free-standing (011) slab of monoclinic (P21/c) ZrO$_2$ with 8 cation layers, added O coverage of 3 per 38 Å² on each face, bound as peroxide | LDA on r2SCAN+rVV10 geometries (remark: not checked against measurements) | surface formation energy (mean of both faces, relative to the crystal and free O2 at 0 K) 1.7 J m-2 | ΔE vs. bulk m-phase (P21/c) and free O$_2$ at 0 K 507.1 meV per cation | ΔE per O added as peroxide (from bare film + O$_2$, ΔE < 0 favourable) 0.019 eV | absolute value of the vacuum-level discontinuity across the film 0.01 eV